Computed values

Compound & Symmetry & Case & Functional & Result \\
\hline
Cd4HgSe5TeZn & #8 & uniaxially strained by +1.5% along [001] & Stillinger-Weber (force field) & energy relative to the unstrained structure 1.317 meV atom⁻¹; uniaxial stress (tension positive) 1.015 GPa \\
MgO6SrVZr & #216 & - & LDA & DOS near EF (about ±0.2 eV) 0.327 states/eV per atom; spin polarisation of the electronic states near the Fermi level 57.06 %; highest spin magnetic moment among all atomic sites 0.764 Bohr magnetons \\